Computed values

Hg2Cd2Se3Te (R3m, No. 160)
functional: r2SCAN meta-GGA
formation enthalpy: -0.5 eV per atom

BaLuAgSe3 (Cmcm)
functional: optB86b-vdW
remark: doubtful: it includes the strain energy of another functional's geometry
formation enthalpy: -1.5 eV per atom

SrRhGa (P4/nmm)
functional: HSE06 hybrid DFT
formation enthalpy: -0.8 eV per atom

GaAg2BTe4 (I-4, No. 82)
functional: vdW-DF3-opt2
remark: doubtful: it includes the strain energy of another functional's geometry
formation enthalpy: 0.0 eV per atom